Simulation summary

With r2SCAN with HSE06 band edges, we obtain for the Se self-interstitial (Se_i) in olivine-type Mg2GeSe4 (remark: further charges may be stable) a transition level above valence band (+2/+1) of 0.48 eV, a transition level below conduction band (+2/+1) of 1.94 eV, a transition level above valence band (+1/0) of 0.57 eV, a transition level below conduction band (+1/0) of 1.86 eV, a transition level above valence band (0/-2) of 2.35 eV and a transition level below conduction band (0/-2) of 0.08 eV. Calculations on a dilute solid solution of arsenic in hexagonal VSi2 with r²SCAN (remark: it replaces Si; with a chemical potential of -0.29 eV for the replaced atom) yield a heat of solution from its element of 0.36 eV. With r²SCAN, we obtain for a (101)-oriented surface of SmCo2In (Pmma, orthorhombic) (terminated by Sm over Co) a work function of 2.94 eV. With HSE06, we obtain for a (101)-oriented surface of LiCaUF8 (I-4, tetragonal) (terminated by F over F and F, from the bulk band edges) an ionization potential of 9.59 eV.